According to transition-state theory on r2SCAN+rVV10, the reaction O-GaEt2* + H2O2 → O-GaEt(OOH)* + C2H6 (co-reactant's ligand exchange; following O-H* + GaEt3 → O-GaEt2* + C2H6; the grafted Ga is bonded to one O and one OH of the surface) on (101) face of α-cristobalite (SiO2) bearing 4.9 single silanols (≡Si–OH) per square nanometre (cell area 1.63 nm²) (remark: this method missed its lab check on barriers) has a log_10 k(100 °C) for barrier crossing by the adsorbed reactant (k in s⁻¹) of 0.7, a log_10 k(200 °C) for barrier crossing by the adsorbed reactant (k in s⁻¹) of 3.1, a log_10 k(300 °C) for barrier crossing by the adsorbed reactant (k in s⁻¹) of 4.7 and a log_10 k(400 °C) for barrier crossing by the adsorbed reactant (k in s⁻¹) of 5.9.